crystal & space group & case & functional & remark & result \\
\hline
substrate-free Hf0.5Zr0.5O2 film 5 cation layers thick, cut parallel to the (111) plane of the monoclinic P21/c crystal & - & Hf/Zr alternating plane by plane, after adsorption of 2 H2O per side per 49 Å² cell & r²SCAN on r²SCAN+rVV10 geometries & the same calculation in r2SCAN+rVV10 missed its lab check & surface energy per unit area (mean of both faces, relative to the crystal and free H2O at 0 K) 0.4 J/m2; ΔE per adsorbed H2O with respect to the clean film (negative when adsorption is favored) -1.607 eV \\
Ru & P6_3/mmc & (30-32)-oriented surface, non-reconstructed, misoriented from (10-11), terraces capped by a narrowly spaced plane pair, energetically preferred edge termination at the PBEsol level, its lowest-coordination site being Ru with 8 nearest neighbors & RPBE on rescaled PBEsol geometries & not checked against measurements & surface energy per unit area 2.7 J/m2 \\
a free-standing (001) film of 6 cation layers cut from tetragonal (P42/nmc) ZrO2 & - & indexed on a 3.6 × 3.6 × 5.2 Å cell, with 1 × (3 O replaced by 2 N) on each face per 26 Å² cell & PBEsol on r²SCAN+rVV10 geometries & not checked against measurements; it may have no barrier to the lower form; only metastable & surface energy per unit area (mean of both faces, relative to the crystal and free NH3 and H2O at 0 K) 4.8 J/m2; E_form referenced to monoclinic P21/c bulk and free molecular NH3 and H2O at 0 K 1369.9 meV per cation; ΔE per 3 O → 2 N substitution (vs. bare film, NH3 in, H2O out, negative if favorable) 5.563 eV; absolute electrostatic potential energy difference between the vacuum regions on either side of the slab 0.01 eV \\
TaSi2 & P6_422 & (10-12)-oriented surface, outer planes as cut: Si/Si2/Si/TaSi at depths of 0.0/0.5/0.9/1.3 Å & rev-vdW-DF2 & not checked against measurements & surface energy per unit area (at mid-range chemical potentials) 2.2 J/m2; surface energy per unit area (Si-poor limit) 2.3 J/m2; surface energy per unit area (Si-rich limit) 2.1 J/m2 \\
Ni2Al3 & P-3m1 & (0001) surface, outer planes as cut: Ni/Al/Al/Ni at depths of 0.0/1.0/2.4/3.5 Å, axes: 4.0 × 4.0 × 4.9 Å & RPBE//rev-vdW-DF2 & not checked against measurements & surface energy per unit area (at mid-range chemical potentials) 2.7 J/m2 \\
free-standing rock-salt (Fm-3m) MgO(110) slab with 10 cation layers & - & 2×2 cell, with 1 × (3 O replaced by 2 N) on each face per 50 Å² cell & one-shot HSE06 on r²SCAN+rVV10 orbitals and geometries & not checked against measurements & surface energy per unit area (mean of both faces, relative to the crystal and free NH3 and H2O at 0 K) 4.8 J/m2; energy relative to the bulk rock salt (Fm-3m) phase and free NH3 and H2O at 0 K 745.1 meV per cation; ΔE per 3 O → 2 N substitution (vs. bare film, NH3 in, H2O out, negative if favorable) 7.443 eV; Δ(E_vac − E_VBM) relative to the bare film (bulk VBM, mean of the two faces) -0.13 eV \\
Pt2Si & I4/mmm & (211)-oriented surface, outer planes as cut: Pt/Si/Pt/Pt at depths of 0.0/0.4/0.8/1.7 Å, axes: 4.0 × 4.0 × 6.0 Å & optB88-vdW//rev-vdW-DF2 & not checked against measurements & surface energy per unit area 1.9 J/m2 \\
(100)-cut slab of alpha-PbO2-type GeO2 (Pbcn) with 8 cationic layers and vacuum on both sides & - & indices in the a, b, c = 4.3, 5.3, 4.8 Å setting, adsorbate-free & r²SCAN+rVV10 & not checked against measurements & surface energy per unit area (mean of both faces) 2.1 J/m2; energy relative to bulk rutile (P42/mnm) 516.8 meV per cation; energy of the bulk counterpart above bulk rutile (P42/mnm) 99.7 meV per cation; absolute electrostatic potential energy difference between the vacuum regions on either side of the slab 0.00 eV \\